trigonal As₃Ga₃In₂N₃Sb in P31m, no. 157; LAK; density of states within about 0.4 eV of the Fermi level 0.248 states/eV per atom
tetragonal ZrMn₂Pd₉ intermetallic in P4/mmm, no. 123; DFT-LDA; density of states within about 0.4 eV of the Fermi level 0.775 states/eV per atom; spin polarisation near the Fermi level 17.65 %; largest spin moment on one atom 3.622 μB
IrSe2 in Pa-3; LDA (VWN); density of states within about 0.4 eV of the Fermi level 0.712 states/eV per atom
AgGe2Te3 in C2/m, C2/m order; HSE06 hybrid DFT; density of states within about 0.4 eV of the Fermi level 0.344 states/eV per atom
LaY3Si4 in Cm, Cm order with 44% unlike pairs; r²SCAN+D3(BJ); density of states within about 0.4 eV of the Fermi level 0.563 states/eV per atom; energy relative to the Amm2 order with 39% unlike pairs -7.817 meV/atom
monoclinic PtS₂Se₆Zr₃ in P2/m, no. 10; rev-vdW-DF2; density of states within about 0.4 eV of the Fermi level 0.184 states/eV per atom
AgPdAu2In in P3m1, on the lattice of CoPdAu2In; GGA-PBEsol; density of states within about 0.4 eV of the Fermi level 0.329 states/eV per atom
trigonal NbS₈Se₂Sn₄ in P3m1, no. 156; OFR2; density of states within about 0.4 eV of the Fermi level 0.164 states/eV per atom
cubic niobium gallium sulfide (Nb₄GaS₈) in F4̄3m, no. 216, external pressure of 8 GPa; r2SCAN meta-GGA; density of states within about 0.4 eV of the Fermi level 0.451 states/eV per atom
Ti2Ta3Si4 in P21/c; optB88-vdW; density of states within about 0.4 eV of the Fermi level 0.445 states/eV per atom
tetragonal PtNi₃ intermetallic in I4/mmm, no. 139, in the ferromagnetic phase; PBEsol+SOC; density of states within about 0.4 eV of the Fermi level 1.537 states/eV per atom; largest spin moment on one atom 0.625 μB; largest orbital moment on one atom, in size 0.085 μB
trigonal Mn₃NbZn₈ intermetallic in P3m1, no. 156, external pressure of 10 GPa; r2SCAN meta-GGA; density of states within about 0.4 eV of the Fermi level 0.416 states/eV per atom; spin polarisation near the Fermi level -39.69 %; largest spin moment on one atom 3.718 μB
HfZrPt12In2 in I4/mmm; DFT-LDA; density of states within about 0.4 eV of the Fermi level 0.491 states/eV per atom
monoclinic manganese phosphide (Mn₄P₃) in C2/m, no. 12, external pressure of 3 GPa; GGA-PBEsol (remark: doubtful: the cells may be in different spin or electronic states, so their differences needn't come from the stated change); density of states within about 0.4 eV of the Fermi level 0.883 states/eV per atom; spin polarisation near the Fermi level 8.89 %; largest spin moment on one atom 1.819 μB
BaPtBiO6 in P312; rSCAN (remark: doubtful: the average over energy may be far from the value at the Fermi level itself, and can even change the other way); density of states within about 0.4 eV of the Fermi level 0.624 states/eV per atom
monoclinic As₂C₆Cl₂S₄ in P2₁/c, no. 14; r²SCAN+D3(BJ); density of states within about 0.4 eV of the Fermi level 0.086 states/eV per atom
rhombohedral bismuth tin antimonide (Bi₂Sn₃Sb₆) in R3m, no. 160, external pressure of 1 GPa; r2SCAN meta-GGA; density of states within about 0.4 eV of the Fermi level 0.365 states/eV per atom
YNi4B in P6/mmm, at 5 GPa; vdW-DF2; density of states within about 0.4 eV of the Fermi level 0.540 states/eV per atom
tetragonal C₂Mn₆O in P4₂/mnm, no. 136; GGA-PBEsol; density of states within about 0.4 eV of the Fermi level 0.908 states/eV per atom; spin polarisation near the Fermi level 3.80 %; largest spin moment on one atom 1.992 μB
orthorhombic MnFeSn intermetallic in Pnma, no. 62; GGA-PBEsol; density of states within about 0.4 eV of the Fermi level 0.782 states/eV per atom; spin polarisation near the Fermi level -36.33 %; largest spin moment on one atom 2.747 μB
orthorhombic indium bismuth sulfide (In₂BiS₄) in Imma, no. 74, uniaxially strained by +1.5% along [010]; GGA-PBEsol (remark: doubtful: the average over energy may be far from the value at the Fermi level itself, and can even change the other way); density of states within about 0.4 eV of the Fermi level 0.256 states/eV per atom
hexagonal hafnium aluminum carbide (Hf₄AlC₃) in P6₃/mmc, no. 194, under biaxial strain of +1% in the (112̄0) plane; DFT-LDA; density of states within about 0.4 eV of the Fermi level 0.234 states/eV per atom
monoclinic C₈Si₆TaV in Pm, no. 6, uniaxially strained by -3% along [100]; LAK; density of states within about 0.4 eV of the Fermi level 0.175 states/eV per atom; spin polarisation near the Fermi level 12.16 %; largest spin moment on one atom 0.865 μB
FeAu3C6N6 in P-31m; r2SCAN meta-GGA; density of states within about 0.4 eV of the Fermi level 0.394 states/eV per atom; spin polarisation near the Fermi level -37.39 %; largest spin moment on one atom 0.339 μB
FeNb2S6 in Cc; r²SCAN+rVV10; density of states within about 0.4 eV of the Fermi level 0.279 states/eV per atom; spin polarisation near the Fermi level 5.49 %; largest spin moment on one atom 1.577 μB; energy relative to the Cm order with 67% unlike pairs 28.14 meV/atom
monoclinic Ta₈Nb₃ intermetallic in C2/m, no. 12, (001)-plane biaxial strain: -3%, cell clamped out of plane; r2SCAN meta-GGA; density of states within about 0.4 eV of the Fermi level 1.225 states/eV per atom; energy relative to the unstrained cell 48.21 meV/atom; mean in-plane stress, positive in tension -15.00 GPa
trigonal S₇TeTiW₃ in P3m1, no. 156; r²SCAN+D3(BJ); density of states within about 0.4 eV of the Fermi level 0.163 states/eV per atom; shear modulus (Hill average) 36.85 GPa; Young's modulus (Hill average) 90.84 GPa; elastic constant C11 216.5 GPa; elastic constant C12 54.37 GPa; elastic constant C13 10.32 GPa
trigonal AsGa₅N₇Sb₃ in P3m1, no. 156; r2SCAN meta-GGA; density of states within about 0.4 eV of the Fermi level 0.298 states/eV per atom
PuIn2 in Cmmm, +2.25% biaxial strain in the (100) plane, other dimensions held; optB86b-vdW (remark: not the ground state); density of states within about 0.4 eV of the Fermi level 2.535 states/eV per atom; largest spin moment on one atom 5.249 μB
orthorhombic barium cobalt copper nitride (Ba₂CoCuN₂) in Pmmm, no. 47; GGA-PBEsol; density of states within about 0.4 eV of the Fermi level 0.578 states/eV per atom; largest spin moment on one atom 0.772 μB
Mn2Hf2CSi2 in I4/mmm, spins ferromagnetic; AM05; density of states within about 0.4 eV of the Fermi level 0.713 states/eV per atom; spin polarisation near the Fermi level -13.67 %; largest spin moment on one atom 0.660 μB
rhombohedral ordered CaNiSi₀.₇₅Ge₀.₂₅ in R3, no. 146; HSE12s; density of states within about 0.4 eV of the Fermi level 0.261 states/eV per atom